Relaxed structures from a DFT study of the aqueous oxidation of the Ge-Ge bond of GeH(OH)2-GeH3 (a cluster model of germanium) by H2O2 with HF; 3 further explicit waters, its parts already together, multistep oxidation

They can include metastable forms and fragments. Learned potentials proposed many of the starting structures.

The reactants' complex (1 F, 2 Ge, 15 H and 7 O atoms, singlet), relaxed in B3LYP-D4 in a continuum of water:
25
pbc="F F F"
O -0.035 -1.551 -0.914
Ge -1.45 -0.818 -0.037
O -0.964 0.943 0.239
Ge -1.747 -1.753 2.189
O 2.36 0.362 -2.1
O 1.04 0.169 -2.649
F -1.855 2.203 2.144
O 2.005 -1.713 0.907
O 1.782 1.013 0.476
O -0.655 2.258 -2.068
H 0.714 -1.728 -0.288
H -2.561 -0.803 -1.097
H -0.969 1.48 -0.605
H -3.096 -1.275 2.749
H -0.592 -1.253 3.07
H -1.723 -3.286 2.086
H 2.183 0.706 -1.183
H 0.641 -0.538 -2.058
H -1.505 1.688 1.366
H 2.09 -0.733 0.877
H 2.838 -2.05 0.543
H 0.797 1.078 0.498
H 2.121 1.798 0.932
H -1.401 2.224 -2.686
H -0.018 1.576 -2.391

The products' complex (1 F, 2 Ge, 15 H and 7 O atoms, singlet), relaxed in B3LYP-D4 in a continuum of water:
25
pbc="F F F"
O 0.735 1.6 2.537
Ge 0.239 2.285 0.969
O 1.559 2.156 -0.228
Ge -2.018 1.298 -1.189
O -1.112 1.231 0.406
O 0.704 -1.406 -2.107
F 1.274 -1.005 2.206
O 2.347 -0.482 -0.122
O -1.001 -1.153 1.437
O -1.087 -2.737 -0.591
H 0.988 0.645 2.468
H -0.175 3.739 1.126
H 1.915 1.233 -0.255
H -0.969 1.329 -2.312
H -2.847 0.01 -1.177
H -2.875 2.572 -1.156
H -1.115 -0.224 1.044
H 0.298 -0.612 -2.487
H 2.017 -0.737 0.783
H 1.325 -1.068 -1.414
H 3.287 -0.714 -0.145
H 0.005 -1.158 1.796
H -1.066 -1.805 0.65
H -0.472 -2.273 -1.222
H -1.958 -2.724 -1.017

An intermediate (1 F, 2 Ge, 15 H and 7 O atoms, singlet), relaxed in B3LYP-D4 in a continuum of water:
25
pbc="F F F"
O -0.301 -0.961 -0.883
Ge 1.477 -1.348 0.487
O 0.951 0.248 1.249
Ge 0.228 -3.3 1.223
O -2.244 0.263 0.63
O -1.653 0.383 1.94
F 2.966 -1.48 1.611
O -1.988 2.744 -0.274
O 0.691 2.393 -0.502
O 0.546 0.815 -2.826
H -2.184 3.427 0.385
H 2.269 -1.144 -0.809
H 1.532 0.454 2
H 0.894 -3.898 2.475
H -1.21 -2.865 1.543
H 0.216 -4.34 0.088
H -0.049 -0.333 -1.602
H -0.677 0.324 1.744
H -2.238 1.212 0.299
H -0.075 1.074 -3.525
H -0.996 2.718 -0.343
H -1.051 -0.536 -0.396
H 0.713 1.937 -1.37
H 1.354 0.545 -3.291
H 0.827 1.665 0.147

The products' complex (1 F, 2 Ge, 15 H and 7 O atoms, singlet), relaxed in B3LYP-D4 in a continuum of water:
25
pbc="F F F"
O -1.349 -0.304 -1.542
Ge -2.113 0.166 0.015
O -2.294 1.936 -0.007
Ge -0.971 -1.717 2.419
O -0.954 -0.264 1.306
O 0.626 -2.132 -1.253
F -0.054 3.278 -0.892
O 0.55 1.464 -2.314
O 2.381 -0.018 -0.968
O 1.47 0.984 1.354
H -0.698 -1.049 -1.423
H -3.486 -0.46 0.23
H -1.481 2.422 -0.272
H -2.443 -2.067 2.684
H -0.229 -1.233 3.67
H -0.226 -2.849 1.694
H 0.576 0.558 1.362
H 0.547 -2.577 -0.394
H 0.255 2.498 -1.53
H 1.331 0.994 -1.923
H -0.202 0.835 -2.143
H 1.347 -1.469 -1.129
H 3.346 -0.033 -1.056
H 2.18 0.343 -0.062
H 1.893 0.694 2.176

An intermediate (1 F, 2 Ge, 15 H and 7 O atoms, singlet), relaxed in B3LYP-D4 in a continuum of water:
25
pbc="F F F"
O 0.206 1.662 -2.573
Ge 0.283 -0.234 -1.264
O 0.627 -1.87 -0.114
Ge -2.152 -0.236 -1.146
O 1.023 0.902 -0.014
O 2.475 0.83 -0.058
F 2.711 -1.41 1.188
O 1.25 -1.112 3.344
O -1.351 3.481 -1.325
O -0.956 -1.979 2.002
H -0.186 1.495 -3.445
H 1.284 -0.698 -2.316
H -0.05 -1.954 0.628
H -2.688 0.159 -2.528
H -2.549 0.805 -0.088
H -2.621 -1.64 -0.74
H 1.519 -1.772 0.383
H 2.663 0.006 0.488
H -0.363 2.362 -2.151
H 1.575 -1.702 4.04
H 1.876 -1.235 2.579
H -0.828 4.079 -0.767
H -1.897 2.978 -0.698
H -1.614 -1.268 1.97
H -0.238 -1.648 2.603

An intermediate (1 F, 2 Ge, 15 H and 7 O atoms, singlet), relaxed in B3LYP-D4 in a continuum of water:
25
pbc="F F F"
O -0.272 2.066 1.683
Ge 0.874 0.967 0.274
O 1.924 0.123 -1.327
Ge 1.208 -0.975 1.781
O -0.798 0.084 -0.211
O -1.735 0.757 -1.113
F 0.32 2.234 -1.077
O -1.026 -2.526 -0.827
O 1.413 -2.353 -1.979
O -2.835 2.052 1.032
H 0.008 2.994 1.751
H 2.059 1.936 0.563
H 1.705 -0.83 -1.6
H -0.101 -1.528 2.384
H 1.938 -2.144 1.084
H 2.1 -0.505 2.956
H -1.264 2.079 1.505
H -3.367 1.448 1.573
H -1.163 1.491 -1.442
H -0.977 -1.573 -0.547
H -1.012 -3.03 0.001
H 1.315 -2.473 -2.936
H 1.829 0.671 -2.123
H 0.511 -2.526 -1.597
H -2.655 1.562 0.193
